Relaxed structures from a DFT study of the C vacancy at the Si core of the Frank partial of vacancy type in SiC (P63mc)

They can include metastable forms and reference structures, such as a clean host or a free molecule. Learned potentials proposed many of the starting structures, and made any amorphous part.

The defect in the dipole's cell (C359Si360, charge +2), relaxed in r2SCAN:
719
Lattice="15.9459 -19.0004 0.0069 16.0182 19.0004 0.1043 0 0 12.3107" pbc="T T T"
Si 19.47 -8.436 0.047
C 14.195 -6.487 0.049
C 21.25 -8.993 0.05
C 19.479 -6.543 0.067
Si 15.979 -5.931 0.064
Si 21.232 -5.875 0.07
C 16.03 -4.058 0.098
C 21.251 -3.995 0.086
C 10.709 -3.707 0.065
Si 17.787 -3.44 0.101
Si 12.547 -3.336 0.099
C 17.876 -1.562 0.137
Si 21.374 -1.007 0.096
Si 19.524 1.585 0.13
C 8.99 2.864 0.119
C 19.491 3.435 0.148
Si 16.027 4.064 0.148
C 10.688 5.605 0.115
Si 7.116 5.746 0.066
C 21.275 5.85 0.122
C 16.01 5.932 0.122
Si 12.455 6.375 0.118
Si 17.765 6.578 0.116
C 7.125 7.655 0.064
C 12.467 8.254 0.097
C 17.767 8.466 0.094
Si 10.657 8.679 0.087
Si 15.988 9.082 0.092
C 10.661 10.564 0.066
C 12.694 -1.51 0.18
Si 10.981 -0.87 0.231
Si 16.127 -0.937 0.151
C 16.134 0.93 0.182
Si 14.389 1.552 0.202
C 14.296 3.411 0.159
Si 10.733 3.745 0.152
Si 21.239 4.006 0.157
C 11.048 0.918 0.291
Si 9.225 1.024 0.397
Si 6.355 0.233 1.223
C 4.491 -0.355 1.347
C 7.998 -3.316 1.407
C 2.626 -2.899 1.447
Si 4.456 -2.303 1.42
Si 0.79 0.327 1.429
C 25.263 0.461 1.406
C 16.78 -16.751 1.473
C 18.615 -14.198 1.521
C 13.229 -14.036 1.505
Si 15.032 -13.485 1.515
Si 20.405 -13.517 1.548
C 15.038 -11.568 1.543
C 9.725 -11.1 1.523
Si 13.283 -10.821 1.537
C 7.942 -8.386 1.505
Si 11.512 -8.146 1.539
C 6.163 -5.672 1.479
Si 7.969 -5.221 1.464
C 30.888 -0.304 1.544
Si 27.206 0.533 1.503
C 6.349 2.287 1.479
Si 2.665 2.88 1.471
C 20.399 -11.586 1.574
Si 18.606 -10.996 1.561
C 18.596 -9.093 1.579
C 13.263 -8.93 1.555
C 23.922 -8.745 1.6
Si 16.828 -8.455 1.576
Si 22.116 -8.307 1.595
C 16.845 -6.562 1.6
C 22.116 -6.432 1.607
C 11.518 -6.265 1.556
Si 18.609 -5.936 1.609
Si 13.337 -5.832 1.59
Si 23.865 -5.717 1.6
C 13.398 -3.982 1.634
C 18.652 -4.05 1.632
C 23.842 -3.886 1.598
Si 15.18 -3.418 1.643
Si 20.398 -3.402 1.626
Si 9.816 -3.01 1.608
Si 25.503 -2.988 1.59
C 29.107 -2.931 1.571
Si 24.24 -1.111 1.565
C 27.364 2.522 1.577
Si 29.194 3.03 1.584
Si 8.038 3.307 1.632
Si 23.898 3.812 1.588
C 8.028 5.219 1.618
C 23.925 5.644 1.604
Si 25.755 6.008 1.61
Si 9.775 6.096 1.646
C 9.795 7.982 1.628
Si 7.979 8.373 1.605
C 15.122 8.424 1.635
C 20.417 8.393 1.628
Si 23.992 8.729 1.614
Si 13.327 8.942 1.632
Si 18.652 9.084 1.628
C 13.318 10.842 1.609
C 18.64 10.979 1.609
Si 11.51 11.295 1.603
Si 22.2 11.42 1.606
Si 16.856 11.637 1.606
C 11.495 13.214 1.59
C 16.839 13.558 1.586
Si 13.218 14.087 1.584
Si 18.638 14.177 1.579
Si 14.973 16.756 1.559
C 15.282 -1.553 1.688
C 20.515 -1.488 1.654
Si 13.55 -0.916 1.717
Si 18.731 -0.933 1.67
C 13.576 0.926 1.75
C 18.77 0.934 1.697
Si 16.978 1.572 1.702
C 11.682 3.321 1.703
C 22.092 3.321 1.691
C 16.9 3.441 1.688
Si 13.409 3.992 1.693
Si 18.632 4.068 1.694
C 13.372 5.842 1.662
C 18.642 5.934 1.658
Si 15.122 6.54 1.658
Si 20.411 6.518 1.652
C 9.952 -1.179 1.799
Si 11.831 1.507 1.804
C 8.767 -0.068 2.045
Si 22.368 1.579 2.126
C 7.283 -0.557 2.61
Si 7.18 -2.507 2.901
Si 3.566 0.308 2.92
Si 24.599 1.275 2.936
C 14.041 -16.689 3.013
Si 15.877 -16.094 3.018
C 15.911 -14.17 3.05
Si 8.845 -7.845 3.043
C 8.831 -5.948 3.021
Si 5.311 -4.943 3.01
C 5.345 -3.001 2.97
C 1.716 -0.322 2.958
C 3.585 2.239 3.001
Si 5.404 2.909 3.027
Si 17.713 -13.554 3.063
Si 12.388 -13.291 3.05
C 17.715 -11.634 3.093
C 12.38 -11.381 3.073
Si 15.941 -10.967 3.087
Si 21.262 -10.885 3.121
Si 10.636 -10.564 3.064
C 15.934 -9.071 3.107
C 21.25 -8.993 3.128
C 10.598 -8.676 3.072
Si 14.176 -8.365 3.101
Si 19.471 -8.434 3.124
Si 24.797 -8.043 3.14
C 14.196 -6.486 3.126
C 19.48 -6.54 3.144
C 24.798 -6.167 3.137
Si 15.98 -5.929 3.143
Si 21.232 -5.863 3.146
Si 10.66 -5.57 3.095
Si 26.523 -5.274 3.135
C 10.71 -3.707 3.143
Si 22.996 -3.319 3.141
C 26.491 -3.336 3.128
Si 28.163 -2.335 3.108
C 23.169 -1.412 3.121
C 28.064 -0.268 3.058
Si 29.97 0.36 3.084
C 24.712 3.106 3.122
Si 26.571 3.34 3.131
C 5.381 4.873 3.08
C 26.602 5.254 3.145
Si 7.116 5.746 3.144
C 7.124 7.656 3.142
C 10.661 10.564 3.144
C 21.302 10.849 3.148
C 15.973 10.983 3.149
Si 14.173 11.553 3.145
Si 19.536 11.591 3.145
C 14.146 13.495 3.126
C 19.527 13.51 3.123
Si 15.928 14.19 3.122
C 15.9 16.12 3.101
Si 17.727 16.753 3.088
C 16.034 -4.055 3.175
C 21.251 -3.979 3.161
Si 17.794 -3.435 3.179
Si 12.548 -3.336 3.177
C 17.888 -1.556 3.207
Si 16.138 -0.935 3.224
Si 21.38 -0.918 3.23
C 16.156 0.932 3.246
C 8.991 2.864 3.196
C 14.299 3.41 3.235
C 19.49 3.426 3.23
Si 10.733 3.745 3.23
Si 21.233 3.997 3.248
Si 16.03 4.06 3.228
C 10.688 5.605 3.193
C 21.279 5.846 3.188
C 16.011 5.931 3.199
Si 23.075 6.338 3.154
Si 12.455 6.375 3.196
Si 17.766 6.578 3.195
C 23.074 8.206 3.153
C 12.467 8.254 3.174
C 17.768 8.465 3.171
Si 10.657 8.68 3.164
Si 21.32 8.964 3.162
Si 15.989 9.082 3.17
C 12.695 -1.51 3.257
Si 10.981 -0.87 3.308
Si 14.402 1.552 3.272
Si 19.543 1.567 3.283
C 11.048 0.918 3.367
C 21.272 0.914 3.375
Si 9.225 1.024 3.474
Si 6.355 0.233 4.301
C 4.491 -0.355 4.425
Si 7.969 -5.221 4.542
C 7.998 -3.316 4.484
C 2.625 -2.899 4.526
Si 4.456 -2.303 4.498
Si 0.791 0.327 4.508
C 25.297 0.45 4.486
Si 2.665 2.88 4.549
C 16.781 -16.75 4.552
C 18.616 -14.198 4.599
C 13.233 -14.034 4.584
Si 15.034 -13.484 4.594
Si 20.405 -13.517 4.626
C 15.04 -11.567 4.621
C 9.729 -11.095 4.601
Si 18.606 -10.995 4.639
Si 13.285 -10.819 4.617
C 13.264 -8.928 4.633
C 7.943 -8.384 4.583
Si 11.512 -8.144 4.618
C 11.519 -6.263 4.634
C 6.163 -5.672 4.557
Si 24.245 -1.113 4.638
C 30.892 -0.304 4.625
Si 27.221 0.53 4.589
C 6.349 2.287 4.557
Si 14.973 16.756 4.638
C 20.399 -11.586 4.651
C 18.596 -9.093 4.656
C 23.922 -8.744 4.678
Si 16.827 -8.456 4.653
Si 22.115 -8.305 4.67
C 16.843 -6.564 4.678
C 22.115 -6.43 4.681
Si 18.607 -5.937 4.687
Si 13.338 -5.831 4.667
Si 23.865 -5.715 4.678
C 18.647 -4.059 4.711
C 13.4 -3.981 4.71
C 23.845 -3.89 4.676
Si 15.182 -3.417 4.719
Si 20.393 -3.404 4.715
Si 9.816 -3.01 4.685
Si 25.504 -2.987 4.674
C 29.108 -2.932 4.651
C 20.497 -1.539 4.748
C 27.372 2.524 4.657
Si 29.198 3.032 4.664
Si 8.038 3.307 4.709
Si 23.885 3.816 4.683
C 8.028 5.219 4.695
C 23.933 5.653 4.68
C 13.372 5.841 4.738
C 18.641 5.933 4.737
Si 25.757 6.014 4.69
Si 9.775 6.096 4.723
Si 15.122 6.539 4.735
Si 20.412 6.513 4.73
C 9.795 7.982 4.706
Si 7.979 8.373 4.683
C 15.123 8.424 4.713
C 20.418 8.39 4.703
Si 23.993 8.731 4.693
Si 13.327 8.942 4.709
Si 18.653 9.082 4.706
C 13.318 10.842 4.687
C 18.64 10.978 4.687
Si 11.51 11.296 4.68
Si 22.2 11.42 4.684
Si 16.856 11.636 4.684
C 11.495 13.215 4.668
C 16.839 13.558 4.664
Si 13.218 14.087 4.662
Si 18.637 14.177 4.657
C 15.286 -1.551 4.761
Si 13.553 -0.915 4.792
Si 18.735 -0.935 4.758
C 13.581 0.927 4.821
C 18.709 0.931 4.806
Si 16.964 1.566 4.797
C 11.682 3.321 4.779
C 16.897 3.44 4.768
C 22.097 3.358 4.778
Si 13.409 3.991 4.77
Si 18.634 4.064 4.771
C 9.952 -1.179 4.876
Si 11.834 1.507 4.878
Si 22.202 1.522 4.992
C 8.767 -0.068 5.122
C 7.284 -0.557 5.687
C 5.345 -3.001 6.047
Si 7.18 -2.507 5.978
C 1.715 -0.322 6.038
Si 3.566 0.308 5.998
Si 24.505 1.278 5.955
C 14.041 -16.689 6.093
Si 15.876 -16.094 6.097
C 15.912 -14.17 6.128
Si 17.713 -13.554 6.142
Si 12.384 -13.292 6.128
Si 10.637 -10.564 6.143
Si 8.845 -7.845 6.122
C 8.831 -5.948 6.099
Si 5.311 -4.943 6.088
C 28.067 -0.268 6.142
C 3.585 2.239 6.08
Si 5.404 2.909 6.105
C 17.715 -11.634 6.171
C 12.381 -11.382 6.151
Si 15.941 -10.968 6.166
Si 21.262 -10.885 6.198
C 15.933 -9.072 6.185
C 21.25 -8.993 6.205
C 10.598 -8.675 6.151
Si 14.176 -8.365 6.179
Si 19.471 -8.435 6.202
Si 24.797 -8.044 6.218
C 14.194 -6.487 6.204
C 19.479 -6.544 6.222
C 24.798 -6.17 6.215
Si 15.979 -5.93 6.22
Si 21.233 -5.868 6.225
Si 10.66 -5.57 6.173
Si 26.522 -5.274 6.214
C 21.253 -3.997 6.243
C 10.71 -3.706 6.22
Si 22.992 -3.322 6.214
C 26.494 -3.34 6.21
Si 28.163 -2.336 6.187
C 23.159 -1.418 6.193
Si 29.968 0.359 6.165
C 24.698 3.096 6.195
Si 26.552 3.333 6.205
C 5.381 4.873 6.157
C 26.599 5.25 6.222
Si 7.116 5.746 6.221
Si 23.073 6.339 6.229
C 7.125 7.655 6.22
C 23.075 8.207 6.23
C 17.768 8.465 6.249
Si 10.658 8.679 6.242
Si 21.32 8.961 6.24
Si 15.989 9.082 6.247
C 10.662 10.563 6.221
C 21.302 10.848 6.225
C 15.973 10.983 6.227
Si 14.173 11.553 6.222
Si 19.536 11.591 6.222
C 14.145 13.496 6.205
C 19.527 13.509 6.2
Si 15.928 14.19 6.2
C 15.9 16.12 6.18
Si 17.727 16.753 6.167
C 16.031 -4.057 6.253
Si 17.791 -3.439 6.256
Si 12.548 -3.335 6.253
C 17.877 -1.563 6.289
C 12.696 -1.51 6.332
Si 16.132 -0.935 6.304
Si 21.363 -0.92 6.3
C 16.132 0.93 6.333
C 8.991 2.864 6.274
C 14.295 3.41 6.313
C 19.494 3.423 6.308
Si 10.733 3.745 6.306
Si 21.245 3.997 6.316
Si 16.027 4.061 6.303
C 10.688 5.604 6.27
C 16.01 5.932 6.277
C 21.276 5.851 6.27
Si 12.455 6.375 6.273
Si 17.766 6.577 6.272
C 12.467 8.253 6.252
Si 10.982 -0.87 6.385
C 11.049 0.918 6.442
Si 14.391 1.552 6.353
Si 19.542 1.556 6.362
C 21.281 0.911 6.469
Si 9.226 1.024 6.55
Si 6.355 0.233 7.379
C 4.491 -0.355 7.503
C 25.257 0.458 7.537
C 16.78 -16.751 7.63
C 6.163 -5.672 7.635
Si 7.969 -5.221 7.62
C 7.998 -3.315 7.562
C 2.626 -2.899 7.603
Si 4.456 -2.303 7.575
Si 0.789 0.327 7.588
C 6.349 2.287 7.635
Si 2.664 2.88 7.627
C 18.615 -14.198 7.677
C 13.229 -14.036 7.662
Si 15.031 -13.486 7.672
Si 20.405 -13.517 7.703
C 15.038 -11.568 7.699
C 20.399 -11.586 7.729
C 9.727 -11.098 7.677
Si 18.606 -10.996 7.717
Si 13.284 -10.82 7.694
C 18.596 -9.094 7.735
C 13.263 -8.93 7.711
Si 16.827 -8.457 7.731
C 7.942 -8.386 7.661
Si 22.116 -8.308 7.749
Si 11.511 -8.146 7.697
C 11.518 -6.265 7.713
Si 13.337 -5.832 7.745
Si 25.5 -2.984 7.749
C 29.106 -2.931 7.731
Si 24.233 -1.112 7.703
C 30.886 -0.304 7.707
Si 27.189 0.534 7.656
C 27.361 2.522 7.732
Si 29.189 3.03 7.74
C 11.494 13.214 7.747
C 16.839 13.558 7.742
Si 13.217 14.087 7.741
Si 18.638 14.177 7.735
Si 14.971 16.756 7.718
C 23.923 -8.746 7.756
C 16.842 -6.566 7.756
C 22.116 -6.435 7.762
Si 18.606 -5.94 7.763
Si 23.865 -5.717 7.754
C 18.644 -4.063 7.789
C 13.398 -3.982 7.789
C 23.843 -3.893 7.752
Si 15.179 -3.419 7.797
Si 20.391 -3.411 7.787
Si 9.817 -3.01 7.763
C 15.28 -1.553 7.841
C 20.487 -1.547 7.825
Si 18.727 -0.941 7.831
Si 8.038 3.307 7.787
C 16.894 3.439 7.845
Si 23.875 3.81 7.752
Si 13.407 3.991 7.847
Si 18.633 4.062 7.838
C 8.028 5.218 7.773
C 23.929 5.649 7.755
C 13.371 5.842 7.816
C 18.639 5.932 7.814
Si 25.753 6.009 7.764
Si 9.775 6.096 7.801
Si 15.122 6.54 7.812
Si 20.411 6.51 7.807
C 9.795 7.981 7.783
Si 7.98 8.372 7.761
C 15.122 8.424 7.79
C 20.417 8.389 7.783
Si 23.992 8.728 7.771
Si 13.327 8.941 7.787
Si 18.653 9.082 7.784
C 13.318 10.842 7.765
C 18.64 10.978 7.765
Si 11.51 11.295 7.758
Si 22.2 11.419 7.761
Si 16.856 11.636 7.762
Si 13.549 -0.915 7.87
C 13.572 0.927 7.902
C 18.695 0.924 7.882
Si 16.953 1.566 7.872
C 11.68 3.321 7.858
C 22.088 3.357 7.862
C 9.953 -1.179 7.954
Si 11.829 1.507 7.957
Si 22.175 1.519 8.065
C 8.768 -0.068 8.199
C 7.284 -0.557 8.765
Si 24.459 1.284 9.001
C 5.345 -3.001 9.125
Si 7.18 -2.507 9.056
C 1.715 -0.323 9.115
Si 3.566 0.308 9.075
C 14.034 -16.69 9.17
Si 15.873 -16.095 9.175
C 15.909 -14.171 9.206
Si 17.711 -13.555 9.219
Si 12.379 -13.296 9.205
C 17.714 -11.635 9.249
C 12.378 -11.385 9.229
Si 15.94 -10.969 9.243
Si 10.633 -10.569 9.22
C 10.597 -8.68 9.23
Si 8.845 -7.846 9.199
C 8.831 -5.949 9.177
Si 5.312 -4.944 9.165
C 28.028 -0.267 9.221
Si 29.956 0.36 9.244
C 3.585 2.239 9.157
Si 5.404 2.909 9.182
C 5.381 4.873 9.235
Si 17.727 16.753 9.244
Si 21.262 -10.886 9.276
C 15.933 -9.073 9.264
C 21.25 -8.994 9.283
Si 14.176 -8.366 9.257
Si 19.471 -8.437 9.279
Si 24.797 -8.044 9.296
C 14.194 -6.488 9.282
C 19.478 -6.545 9.3
C 24.797 -6.168 9.294
Si 15.978 -5.932 9.297
Si 21.232 -5.873 9.303
Si 10.659 -5.57 9.251
Si 26.521 -5.275 9.292
C 16.029 -4.059 9.331
C 21.25 -3.997 9.321
C 10.709 -3.707 9.298
Si 17.787 -3.443 9.331
Si 12.547 -3.336 9.332
Si 22.989 -3.325 9.286
C 26.488 -3.34 9.287
Si 28.153 -2.335 9.265
C 23.149 -1.426 9.267
C 24.687 3.091 9.267
Si 26.539 3.329 9.278
C 26.594 5.244 9.299
C 10.688 5.604 9.348
Si 7.116 5.745 9.299
Si 23.069 6.328 9.305
Si 17.765 6.578 9.347
C 7.125 7.655 9.297
C 23.073 8.199 9.308
C 12.467 8.254 9.33
C 17.767 8.466 9.326
Si 10.657 8.679 9.32
Si 21.32 8.96 9.317
Si 15.988 9.082 9.325
C 10.661 10.563 9.299
C 21.302 10.847 9.303
C 15.973 10.983 9.305
Si 14.173 11.552 9.3
Si 19.536 11.59 9.3
C 14.146 13.495 9.282
C 19.527 13.509 9.278
Si 15.928 14.189 9.277
C 15.9 16.119 9.258
C 17.871 -1.566 9.366
C 12.695 -1.51 9.412
Si 16.126 -0.936 9.381
Si 21.358 -0.926 9.358
C 16.125 0.93 9.411
Si 14.384 1.552 9.432
Si 19.519 1.552 9.424
C 8.99 2.864 9.352
C 14.294 3.411 9.391
C 19.482 3.417 9.383
Si 10.733 3.745 9.385
Si 21.233 3.982 9.39
Si 16.025 4.062 9.378
C 21.272 5.839 9.354
C 16.009 5.932 9.355
Si 12.455 6.375 9.351
Si 10.981 -0.87 9.464
C 11.048 0.918 9.523
C 21.255 0.9 9.556
Si 9.225 1.024 9.629
Si 6.355 0.233 10.456
C 7.998 -3.316 10.64
C 4.492 -0.355 10.58
C 25.163 0.495 10.635
C 16.779 -16.751 10.706
C 13.225 -14.039 10.739
Si 15.029 -13.487 10.749
C 7.942 -8.387 10.738
C 6.163 -5.673 10.712
Si 7.969 -5.221 10.697
C 2.626 -2.899 10.681
Si 4.456 -2.303 10.653
Si 0.789 0.326 10.663
Si 27.158 0.547 10.74
C 6.349 2.287 10.712
Si 2.664 2.879 10.704
C 18.615 -14.199 10.754
Si 20.405 -13.518 10.781
C 15.037 -11.569 10.777
C 20.399 -11.586 10.807
C 9.719 -11.109 10.755
Si 18.605 -10.997 10.794
Si 13.282 -10.822 10.771
C 18.596 -9.094 10.812
C 13.263 -8.931 10.789
C 23.922 -8.746 10.834
Si 16.827 -8.458 10.808
Si 22.116 -8.309 10.827
Si 11.511 -8.147 10.774
C 16.842 -6.566 10.833
C 22.116 -6.434 10.84
C 11.518 -6.265 10.79
Si 18.605 -5.942 10.841
Si 13.337 -5.832 10.823
Si 23.864 -5.716 10.833
C 23.841 -3.886 10.831
Si 9.816 -3.01 10.841
Si 25.5 -2.982 10.828
C 29.105 -2.931 10.806
Si 24.223 -1.113 10.768
C 30.885 -0.305 10.78
C 27.352 2.52 10.809
Si 29.185 3.027 10.817
Si 23.863 3.771 10.828
C 23.913 5.62 10.835
Si 25.743 5.994 10.841
Si 7.98 8.372 10.838
Si 23.99 8.726 10.846
C 13.318 10.842 10.842
C 18.64 10.978 10.842
Si 11.51 11.295 10.836
Si 22.2 11.419 10.839
Si 16.856 11.636 10.839
C 11.495 13.213 10.824
C 16.84 13.557 10.819
Si 13.217 14.086 10.817
Si 18.638 14.177 10.812
Si 14.971 16.755 10.793
C 18.642 -4.061 10.867
C 13.397 -3.982 10.867
Si 15.178 -3.419 10.875
Si 20.387 -3.425 10.863
C 15.28 -1.553 10.921
C 20.482 -1.539 10.895
Si 13.548 -0.915 10.95
Si 18.708 -0.945 10.907
C 18.68 0.92 10.948
Si 16.938 1.569 10.948
Si 8.038 3.307 10.865
C 11.681 3.321 10.936
C 16.894 3.44 10.923
Si 13.408 3.992 10.926
Si 18.628 4.069 10.906
C 8.028 5.218 10.851
C 13.372 5.842 10.895
C 18.639 5.935 10.892
Si 9.775 6.096 10.879
Si 15.121 6.54 10.89
Si 20.411 6.513 10.883
C 9.795 7.981 10.861
C 15.122 8.424 10.868
C 20.416 8.39 10.861
Si 13.327 8.941 10.865
Si 18.652 9.082 10.861
C 9.952 -1.179 11.032
C 13.574 0.927 10.984
Si 11.829 1.507 11.037
C 22.06 3.309 10.963
Si 21.974 1.462 11.248
C 8.767 -0.068 11.277
C 7.284 -0.557 11.843
Si 7.18 -2.507 12.134
C 14.036 -16.69 12.245
Si 5.312 -4.944 12.243
C 5.345 -3.001 12.202
C 1.715 -0.323 12.191
Si 3.566 0.308 12.152
Si 24.443 1.27 12.181
C 3.585 2.239 12.234
Si 15.875 -16.095 12.251
C 15.91 -14.171 12.283
Si 17.712 -13.554 12.296
Si 12.378 -13.298 12.282
C 17.714 -11.635 12.326
C 12.376 -11.387 12.306
Si 15.94 -10.968 12.321
Si 10.632 -10.57 12.295
C 15.934 -9.071 12.341
C 10.596 -8.68 12.305
Si 14.176 -8.366 12.334
Si 8.844 -7.847 12.276
C 8.831 -5.949 12.254
Si 10.659 -5.57 12.328
Si 28.158 -2.336 12.34
C 28.04 -0.267 12.287
Si 29.961 0.36 12.314
Si 5.404 2.909 12.26
C 5.381 4.873 12.313
C 15.9 16.119 12.334
Si 17.727 16.753 12.321
Si 21.262 -10.886 12.354
Si 24.797 -8.044 12.374
C 24.797 -6.168 12.371
Si 26.522 -5.276 12.368
Si 22.991 -3.338 12.37
C 26.49 -3.339 12.362
C 23.161 -1.397 12.35
C 24.682 3.079 12.352
Si 26.544 3.321 12.357
C 26.59 5.238 12.378
Si 23.072 6.333 12.382
C 23.074 8.202 12.385
Si 21.319 8.962 12.394
C 21.302 10.848 12.38
C 15.973 10.983 12.382
Si 14.173 11.553 12.377
Si 19.536 11.591 12.377
C 14.146 13.495 12.359
C 19.527 13.509 12.356
Si 15.928 14.19 12.355
